DFT results

## RbBaYWO6 (P4/nmm)
AMSET without the carriers' screening of phonons (r²SCAN's bands fitted to HSE06's, with spin-orbit coupling) results
share of polar phonons in the pure crystal's scattering of electrons at 900 K: 100 %
ratio of the best axis's peak power factor with electrons at 900 K by AMSET to the worst axis's at that doping: 1.2
peak power factor with electrons at 900 K by AMSET along the best axis: 8.8 μW/(cm K²)
conductivity with 10¹⁹ electrons per cm³ at 900 K by AMSET: 4 S/cm
mobility with 10¹⁹ electrons per cm³ at 900 K by AMSET: 3 cm²/(V s)

## SnGeTe2 (#8), temperature: 900, bands: hse06, carriers: electrons, doping: 19
AMSET without the carriers' screening of phonons (r²SCAN's bands fitted to HSE06's, with spin-orbit coupling) results
share of polar phonons in the pure crystal's scattering of electrons at 900 K: 70 %
rate at which polar phonons scatter electrons in the pure crystal at 900 K: 57.3 per ps
conductivity with 10¹⁹ electrons per cm³ at 900 K by AMSET: 165 S/cm
Seebeck coefficient with 10¹⁹ electrons per cm³ at 900 K by AMSET: -346 μV/K

## Cu2ZnO4 (#141)
AMSET without the carriers' screening of phonons (r²SCAN's bands fitted to HSE06's, with spin-orbit coupling) results
share of polar phonons in the pure crystal's scattering of electrons at 900 K: 95 %
ratio of the best axis's peak power factor with electrons at 900 K by AMSET to the worst axis's at that doping: 113.6
peak power factor with electrons at 900 K by AMSET along the best axis: 37.5 μW/(cm K²)
conductivity with 10¹⁹ electrons per cm³ at 900 K by AMSET: 7 S/cm
mobility with 10¹⁹ electrons per cm³ at 900 K by AMSET: 4 cm²/(V s)

## AgCuB2Se4 (#82), temperature: 900, bands: hse06, carriers: electrons, doping: 19
AMSET without the carriers' screening of phonons (r²SCAN's bands fitted to HSE06's, with spin-orbit coupling) results
share of polar phonons in the pure crystal's scattering of electrons at 900 K: 91 %
rate at which polar phonons scatter electrons in the pure crystal at 900 K: 70.0 per ps
Seebeck coefficient with 10¹⁹ electrons per cm³ at 900 K by AMSET: -399 μV/K

## AgZn2InTe4 (#121), temperature: 900, bands: hse06, carriers: electrons, doping: 19
AMSET without the carriers' screening of phonons (r²SCAN's bands fitted to HSE06's, with spin-orbit coupling) results
share of polar phonons in the pure crystal's scattering of electrons at 900 K: 91 %
rate at which polar phonons scatter electrons in the pure crystal at 900 K: 61.6 per ps
conductivity with 10¹⁹ electrons per cm³ at 900 K by AMSET: 199 S/cm
Seebeck coefficient with 10¹⁹ electrons per cm³ at 900 K by AMSET: -176 μV/K

## Pd3SnO8 (#31)
AMSET without the carriers' screening of phonons (r²SCAN's bands fitted to HSE06's, with spin-orbit coupling) results
share of polar phonons in the pure crystal's scattering of electrons at 900 K: 77 %
ratio of the best axis's peak power factor with electrons at 900 K by AMSET to the worst axis's at that doping: 184.3
peak power factor with electrons at 900 K by AMSET along the best axis: 52.0 μW/(cm K²)
conductivity with 10¹⁹ electrons per cm³ at 900 K by AMSET: 4 S/cm
mobility with 10¹⁹ electrons per cm³ at 900 K by AMSET: 3 cm²/(V s)

## Ag2MgSiTe4 (#82), temperature: 900, bands: hse06, carriers: electrons, doping: 19
AMSET without the carriers' screening of phonons (r²SCAN's bands fitted to HSE06's, with spin-orbit coupling) results
share of polar phonons in the pure crystal's scattering of electrons at 900 K: 82 %
rate at which polar phonons scatter electrons in the pure crystal at 900 K: 108.6 per ps
Seebeck coefficient with 10¹⁹ electrons per cm³ at 900 K by AMSET: -381 μV/K

## K2InAlSn4 (#9), temperature: 900, bands: hse06, carriers: electrons, doping: 19
AMSET without the carriers' screening of phonons (r²SCAN's bands fitted to HSE06's, with spin-orbit coupling) results
share of polar phonons in the pure crystal's scattering of electrons at 900 K: 87 %
rate at which polar phonons scatter electrons in the pure crystal at 900 K: 42.9 per ps
conductivity with 10¹⁹ electrons per cm³ at 900 K by AMSET: 85 S/cm
Seebeck coefficient with 10¹⁹ electrons per cm³ at 900 K by AMSET: -433 μV/K

## wurtzite AlSb, temperature: 900, carriers: electrons, doping: 19
DFT-r2SCAN results
share of polar phonons in the pure crystal's scattering of electrons at 900 K: 51 %
rate at which polar phonons scatter electrons in the pure crystal at 900 K: 38.3 per ps
conductivity with 10¹⁹ electrons per cm³ at 900 K by AMSET: 85 S/cm
electrons' deformation potential: 4.7 eV
electronic permittivity, as AMSET was given it: 10.0
static permittivity, as AMSET was given it: 11.4

## TlCuO (#11)
AMSET without the carriers' screening of phonons (r²SCAN's bands fitted to HSE06's, with spin-orbit coupling) results
share of polar phonons in the pure crystal's scattering of electrons at 900 K: 94 %
ratio of the best axis's peak power factor with electrons at 900 K by AMSET to the worst axis's at that doping: 5.2
peak power factor with electrons at 900 K by AMSET along the best axis: 13.7 μW/(cm K²)
conductivity with 10¹⁹ electrons per cm³ at 900 K by AMSET: 9 S/cm
mobility with 10¹⁹ electrons per cm³ at 900 K by AMSET: 6 cm²/(V s)

## rock-salt SrTe (Fm-3m)
AMSET without the carriers' screening of phonons (r²SCAN's bands fitted to HSE06's, with spin-orbit coupling) results
share of polar phonons in the pure crystal's scattering of electrons at 900 K: 96 %
ratio of the best axis's peak power factor with electrons at 900 K by AMSET to the worst axis's at that doping: 1.0
peak power factor with electrons at 900 K by AMSET along the best axis: 13.3 μW/(cm K²)
conductivity with 10¹⁹ electrons per cm³ at 900 K by AMSET: 19 S/cm
mobility with 10¹⁹ electrons per cm³ at 900 K by AMSET: 12 cm²/(V s)

## LiMoO2 (#2)
AMSET without the carriers' screening of phonons (r²SCAN's bands fitted to HSE06's, with spin-orbit coupling) results
share of polar phonons in the pure crystal's scattering of electrons at 900 K: 96 %
ratio of the best axis's peak power factor with electrons at 900 K by AMSET to the worst axis's at that doping: 108.9
peak power factor with electrons at 900 K by AMSET along the best axis: 30.2 μW/(cm K²)
conductivity with 10¹⁹ electrons per cm³ at 900 K by AMSET: 4 S/cm
mobility with 10¹⁹ electrons per cm³ at 900 K by AMSET: 3 cm²/(V s)

## Ga4SnO8 (#12)
AMSET without the carriers' screening of phonons (r²SCAN's bands fitted to HSE06's, with spin-orbit coupling) results
share of polar phonons in the pure crystal's scattering of electrons at 900 K: 98 %
ratio of the best axis's peak power factor with electrons at 900 K by AMSET to the worst axis's at that doping: 1.2
peak power factor with electrons at 900 K by AMSET along the best axis: 2.7 μW/(cm K²)
conductivity with 10¹⁹ electrons per cm³ at 900 K by AMSET: 23 S/cm
mobility with 10¹⁹ electrons per cm³ at 900 K by AMSET: 15 cm²/(V s)

## Mg2Sn2AsP3 (#5)
AMSET without the carriers' screening of phonons (r²SCAN's bands fitted to HSE06's, with spin-orbit coupling) results
share of polar phonons in the pure crystal's scattering of electrons at 900 K: 93 %
ratio of the best axis's peak power factor with electrons at 900 K by AMSET to the worst axis's at that doping: 1.4
peak power factor with electrons at 900 K by AMSET along the best axis: 36.5 μW/(cm K²)
conductivity with 10¹⁹ electrons per cm³ at 900 K by AMSET: 118 S/cm
mobility with 10¹⁹ electrons per cm³ at 900 K by AMSET: 74 cm²/(V s)

## SrLa2C6 (P21)
AMSET without the carriers' screening of phonons (r²SCAN's bands fitted to HSE06's, with spin-orbit coupling) results
share of polar phonons in the pure crystal's scattering of electrons at 900 K: 98 %
ratio of the best axis's peak power factor with electrons at 900 K by AMSET to the worst axis's at that doping: 6.9
peak power factor with electrons at 900 K by AMSET along the best axis: 13.4 μW/(cm K²)
conductivity with 10¹⁹ electrons per cm³ at 900 K by AMSET: 9 S/cm
mobility with 10¹⁹ electrons per cm³ at 900 K by AMSET: 6 cm²/(V s)

## Ag2PdO3 (P63cm)
AMSET without the carriers' screening of phonons (r²SCAN's bands fitted to HSE06's, with spin-orbit coupling) results
share of polar phonons in the pure crystal's scattering of electrons at 900 K: 86 %
ratio of the best axis's peak power factor with electrons at 900 K by AMSET to the worst axis's at that doping: 2.2
peak power factor with electrons at 900 K by AMSET along the best axis: 55.2 μW/(cm K²)
conductivity with 10¹⁹ electrons per cm³ at 900 K by AMSET: 45 S/cm
mobility with 10¹⁹ electrons per cm³ at 900 K by AMSET: 28 cm²/(V s)

## NaCu3TiSe4 (#8)
AMSET without the carriers' screening of phonons (r²SCAN's bands fitted to HSE06's, with spin-orbit coupling) results
share of polar phonons in the pure crystal's scattering of electrons at 900 K: 96 %
ratio of the best axis's peak power factor with electrons at 900 K by AMSET to the worst axis's at that doping: 14.1
peak power factor with electrons at 900 K by AMSET along the best axis: 5.1 μW/(cm K²)
conductivity with 10¹⁹ electrons per cm³ at 900 K by AMSET: 1 S/cm
mobility with 10¹⁹ electrons per cm³ at 900 K by AMSET: 1 cm²/(V s)

## AgGaTeS (#33), temperature: 900, bands: hse06, carriers: electrons, doping: 19
AMSET without the carriers' screening of phonons (r²SCAN's bands fitted to HSE06's, with spin-orbit coupling) results
share of polar phonons in the pure crystal's scattering of electrons at 900 K: 93 %
rate at which polar phonons scatter electrons in the pure crystal at 900 K: 95.5 per ps
Seebeck coefficient with 10¹⁹ electrons per cm³ at 900 K by AMSET: -213 μV/K

## LaP (#194)
AMSET without the carriers' screening of phonons (r²SCAN's bands fitted to HSE06's, with spin-orbit coupling) results
share of polar phonons in the pure crystal's scattering of electrons at 900 K: 95 %
ratio of the best axis's peak power factor with electrons at 900 K by AMSET to the worst axis's at that doping: 6.6
peak power factor with electrons at 900 K by AMSET along the best axis: 25.7 μW/(cm K²)
conductivity with 10¹⁹ electrons per cm³ at 900 K by AMSET: 205 S/cm
mobility with 10¹⁹ electrons per cm³ at 900 K by AMSET: 36 cm²/(V s)